First-principles data

crystal	system	method	remark	bond-averaged ICOHP before surface treatment for the retained back bonds to phosphorus of a raised surface indium atom binding 2 added H [eV]	bond-averaged ICOHP after modification between a lifted surface In bound to 2 added H and the P neighbours to which it is still back-bonded [eV]
initially bare InP(110), after adsorbing 10.9 H per nm²	1.47 nm² cell	r2SCAN+rVV10	a rebuilt layer, which a real surface needn't reach; from a provisional projection	-5.07	-3.79